1. CaYV2O6 (space group P21): r2SCAN+U volume 11.0 Å³ per atom
2. B2 Ba2 Ni1 O6 (space group R3̄m): r2SCAN+U shifted to the HSE06 gap onset of direct absorption at 1 per μm 5.53 eV, calculated onset above band gap 0.36 eV, onset of direct absorption at 10 per μm 5.90 eV, direct absorption at 589 nm 0.00 per μm, efficiency of an ideal solar cell 0.5 μm thick by direct absorption 0.0 %
3. Zr₂Cu₂Zn₁₅ intermetallic (space group R3̄m): r2SCAN meta-GGA states at the Fermi level per eV per atom of its element (Zr 4d) 1.05, states at the Fermi level per eV per atom of its element (Cu 3d) 0.067, states at the Fermi level per eV per atom of its element (Zn 3d) 0.007
4. sodium strontium chromium fluoride NaSr₂CrF₈ (space group P2₁/c): r2SCAN+U electron mass (along b) 26 m_e, electron mass (at 8° from the normal to the bc plane) 38 m_e
5. niobium iron germanide Nb₂Fe₃Ge (space group P6₃/mmc): r2SCAN meta-GGA permittivity at 633 nm (ε1) 3.1, permittivity at 633 nm (ε2) 23
6. EuMgPb₂ intermetallic (space group P4/mmm), Mössbauer signal from 151Eu nuclei: r2SCAN meta-GGA isomer shift against EuF3 (Eu) -9.1 mm/s, quadrupole coupling (Eu) -2.29 mm/s, field gradient Vzz (Eu) -1.82 ×10²¹ V/m², field gradient's asymmetry (Eu) 0.00
7. CaVF4 (space group C2/c): HSE06 hybrid DFT sizes of the largest moments within atomic spheres (V) 2.22 μB
8. CeGdSe3 (space group Pnma): r2SCAN+rVV10 mean Bader charge (Ce) 1.80 e, mean Bader charge (Gd) 1.85 e, mean Bader charge (Se) -1.22 e